formula	system	functional	remark	result
an O vacancy with 2 N in place of 2 O beside it near the interface of amorphous HfO2 on amorphous In2O3	2.4 Å into the amorphous In2O3 from interface 1	r2SCAN	one site in one model; a lower structure may be missing; not checked against measurements	passivation reaction energy (negative if exothermic) exchanging atoms with N₂ molecules and O₂ molecules, Fermi level at mid-gap of amorphous In₂O₃ 8.89 eV
vacant O site with 2 N occupying 2 adjacent O sites, near the amorphous SiO₂/amorphous InGaZnO₄ interface	distance from interface 2 into the amorphous InGaZnO₄: 1.2 Å	r2SCAN	one site in one model; includes a wider rearrangement of the stack; a lower structure may be missing; not checked against measurements	passivation reaction energy (negative if exothermic) exchanging atoms with N₂ molecules and O₂ molecules, Fermi level at mid-gap of amorphous InGaZnO₄ 7.17 eV
vacant O site with 2 N occupying 2 adjacent O sites, near the amorphous Al₂O₃/amorphous InGaZnO₄ interface	distance from interface 2 into the amorphous InGaZnO₄: 0.7 Å	r2SCAN	one site in one model; a lower structure may be missing; includes a wider rearrangement of the stack; an unsure charge correction; not checked against measurements	passivation reaction energy (negative if exothermic) exchanging atoms with N₂ molecules and O₂ molecules, Fermi level at mid-gap of amorphous InGaZnO₄ 6.53 eV